{"compound": "cubic ordered MgTe0.75Se0.25", "space_group": "Pm-3m, No. 221", "method": "GGA-PBEsol", "remark": "doubtful: the cell and its end members may not have kept one structure", "E_mix (ref. MgSe and MgTe, both Fm-3m) [meV per atom]": 37.52}